DFT results

Compound & Space group & Theory & Remark & Formation energy [eV per atom] \\
\hline
monoclinic Ge₂SeSO₆ & #6 & revPBE & doubtful: it includes the strain energy of another functional's geometry & -0.81 \\
HfGeSi2O8 & P2/m & MACE-MPA-0+D3(BJ) (machine-learned potential) & - & -2.78 \\
In6As5Sb & Pm & r2SCAN+D3(BJ)+SOC & doubtful: it includes the strain energy of another functional's geometry & -0.33 \\
In3AlP2Sb2 & R3m & SevenNet-l3i5+D3(BJ) (machine-learned potential) & - & -0.09 \\